First-principles data

Compound; Space group; System; Method; Remark; Log10 of the solubility in S atoms per host atom (100 °C); Log10 of the solubility in S atoms per host atom (400 °C); Log10 of the solubility in S atoms per host atom (800 °C)
trinickel silicide; Pm-3m; point defect S_{i}, under 1 bar of S2, if no compound forms; RPBE on rescaled r2SCAN geometries; "not checked against measurements; the small cell strains the interstitial, raising its energy"; -49.5; -29.5; -20.1
cobalt; P6_3/mmc; point defect S_{i}, ferromagnetic, under 1 bar each of H2S and H2, if no compound forms; RPBE; not checked against measurements; -39.3; -22.7; -14.9
cobalt monosilicide; P2_13; point defect S_{i}, under 1 bar of S2, if no compound forms; r²SCAN; "not checked against measurements; the small cell strains the interstitial, raising its energy"; -92.5; -53.5; -35.4
zirconium disilicide; Cmcm; point defect S_{i}, S takes a site of Si and pushes that atom out, under 1 bar of S2, if no compound forms; r2SCAN+rVV10 on rescaled r2SCAN geometries; not checked against measurements; -37.6; -22.8; -15.9